Simulation summary

DFT (PBEsol) run on Y8As3Te4S [R-3m], neutral Te vacancy (site 1 of 2), 32-atom cell finished: N(E) within ~0.4 eV of E_F = 0.411 states/eV per atom